Computed values

According to r²SCAN+rVV10, Sn2InCuSe5 (Cmc21) has an average partial charge on copper by Bader partitioning of 0.46 e, an average partial charge on indium by Bader partitioning of 1.12 e, an average partial charge on tin by Bader partitioning of 1.03 e and an average partial charge on selenium by Bader partitioning of -0.73 e.
According to r2SCAN meta-GGA, Hg2K3 (Immm) has an average partial charge on potassium by Bader partitioning of 0.66 e and an average partial charge on mercury by Bader partitioning of -0.99 e.
At the r2SCAN meta-GGA level, VZr6Te2 (P-62m) shows an average partial charge on zirconium by Bader partitioning of 0.79 e, an average partial charge on vanadium by Bader partitioning of -1.38 e and an average partial charge on tellurium by Bader partitioning of -1.68 e.
At the r2SCAN meta-GGA level, Eu4N2HBr (R-3m) shows an average partial charge on europium by Bader partitioning of 1.34 e, an average partial charge on nitrogen by Bader partitioning of -1.88 e, an average partial charge on hydrogen by Bader partitioning of -0.78 e and an average partial charge on bromine by Bader partitioning of -0.82 e.
At the r²SCAN+rVV10 level, SnK4Te2Se2 (Pnma) shows an average partial charge on potassium by Bader partitioning of 0.81 e, an average partial charge on tin by Bader partitioning of 1.00 e, an average partial charge on tellurium by Bader partitioning of -1.05 e and an average partial charge on selenium by Bader partitioning of -1.06 e.
According to r²SCAN+rVV10, C7H13EuN2O12 (P-1) has an average partial charge on nitrogen by Bader partitioning of -1.28 e, an average partial charge on hydrogen by Bader partitioning of 0.59 e, an average partial charge on europium by Bader partitioning of 2.27 e, an average partial charge on carbon by Bader partitioning of 1.10 e and an average partial charge on oxygen by Bader partitioning of -1.26 e.
At the r²SCAN+rVV10 level, Na2ScCl5 (Cmcm) shows an average partial charge on sodium by Bader partitioning of 0.89 e, an average partial charge on scandium by Bader partitioning of 2.03 e and an average partial charge on chlorine by Bader partitioning of -0.76 e.
At the r2SCAN meta-GGA level, Ga3IrSc2 (P63/mmc) shows an average partial charge on scandium by Bader partitioning of 1.49 e, an average partial charge on iridium by Bader partitioning of -1.96 e and an average partial charge on gallium by Bader partitioning of -0.34 e.
According to r2SCAN meta-GGA, Al6Zn2Ag3 (R-3m) has an average partial charge on silver by Bader partitioning of -0.70 e, an average partial charge on zinc by Bader partitioning of -0.53 e and an average partial charge on aluminum by Bader partitioning of 0.53 e.
At the r2SCAN meta-GGA level, Mo5WV2 (I4/mmm) shows an average partial charge on vanadium by Bader partitioning of 0.75 e, an average partial charge on tungsten by Bader partitioning of -0.31 e and an average partial charge on molybdenum by Bader partitioning of -0.24 e.
At the r2SCAN meta-GGA level, Pd3S8 (R-3) shows an average partial charge on palladium by Bader partitioning of 0.46 e and an average partial charge on sulfur by Bader partitioning of -0.17 e.
At the r2SCAN meta-GGA level, YbPbF7 (P21) shows an average partial charge on lead by Bader partitioning of 2.57 e, an average partial charge on ytterbium by Bader partitioning of 2.40 e and an average partial charge on fluorine by Bader partitioning of -0.71 e.
According to r2SCAN meta-GGA, IrCdBiO6 (P-31c) has an average partial charge on bismuth by Bader partitioning of 2.36 e, an average partial charge on cadmium by Bader partitioning of 1.43 e, an average partial charge on iridium by Bader partitioning of 2.20 e and an average partial charge on oxygen by Bader partitioning of -1.00 e.
According to r2SCAN meta-GGA, SnGa3Pt12 (P4/mmm) has an average partial charge on platinum by Bader partitioning of -0.35 e, an average partial charge on gallium by Bader partitioning of 0.99 e and an average partial charge on tin by Bader partitioning of 1.24 e.
At the r2SCAN meta-GGA level, AlAu5 (C2/m) shows an average partial charge on gold by Bader partitioning of -0.41 e and an average partial charge on aluminum by Bader partitioning of 2.04 e.
At the r2SCAN meta-GGA level, GaIn4Ag15 (P4/mmm) shows an average partial charge on silver by Bader partitioning of -0.13 e, an average partial charge on indium by Bader partitioning of 0.44 e and an average partial charge on gallium by Bader partitioning of 0.25 e.
At the r2SCAN meta-GGA level, Zn2NbTi9 (P4/mmm) shows an average partial charge on titanium by Bader partitioning of 0.54 e, an average partial charge on niobium by Bader partitioning of -1.68 e and an average partial charge on zinc by Bader partitioning of -1.59 e.
According to r2SCAN meta-GGA, AlInTi4 (C2/m) has an average partial charge on titanium by Bader partitioning of 0.53 e, an average partial charge on indium by Bader partitioning of -1.15 e and an average partial charge on aluminum by Bader partitioning of -0.96 e.
According to r2SCAN meta-GGA, Sn4Ir (I41/acd) has an average partial charge on iridium by Bader partitioning of -1.32 e and an average partial charge on tin by Bader partitioning of 0.33 e.
According to r2SCAN meta-GGA, CoFeW (Imma) has an average partial charge on tungsten by Bader partitioning of 0.32 e, an average partial charge on iron by Bader partitioning of 0.00 e and an average partial charge on cobalt by Bader partitioning of -0.32 e.
According to r2SCAN meta-GGA, TlAlTiO4 (Imm2) has an average partial charge on thallium by Bader partitioning of 0.79 e, an average partial charge on aluminum by Bader partitioning of 2.57 e, an average partial charge on titanium by Bader partitioning of 2.27 e and an average partial charge on oxygen by Bader partitioning of -1.41 e.
According to r2SCAN meta-GGA, Y2Cu6Al (P-3m1) has an average partial charge on yttrium by Bader partitioning of 1.67 e, an average partial charge on copper by Bader partitioning of -0.68 e and an average partial charge on aluminum by Bader partitioning of 0.73 e.
At the r²SCAN+rVV10 level, AlHg2KS4 (I222) shows an average partial charge on potassium by Bader partitioning of 0.84 e, an average partial charge on mercury by Bader partitioning of 0.54 e, an average partial charge on aluminum by Bader partitioning of 2.34 e and an average partial charge on sulfur by Bader partitioning of -1.07 e.
According to r²SCAN+U, CeBr2Cl (P21/m) has an average partial charge on cerium by Bader partitioning of 2.05 e, an average partial charge on bromine by Bader partitioning of -0.67 e and an average partial charge on chlorine by Bader partitioning of -0.72 e.